At the DFT-r2SCAN level, an O atom (bonded to 1 In, 1 Ga and 1 Zn; 3.91 Å from the defect) at an O vacancy holding one H (charge -1; as H on metal; the missing O was bonded to 2 In and 1 Ga; nearest metals In at 1.9 Å, In at 2.5 Å, Ga at 3.1 Å, Ga at 3.7 Å and Ga at 3.8 Å) in InGaZnO4 (amorphous) (remark: not checked against measurements; a learned potential made the glass; it may ionize in a larger cell; metals trap two of the electrons, and in HSE06 such forms are almost never as stable as charge +1; without the cell's charged background, about 0.2 eV higher per unit of positive charge; with the core hole its sign may differ) shows an initial-state O 1s binding-energy shift (relative to its element's mean in the defect-free film) of -0.92 eV and an initial-state O 1s binding-energy shift (relative to the same atom without the defect) of -0.04 eV.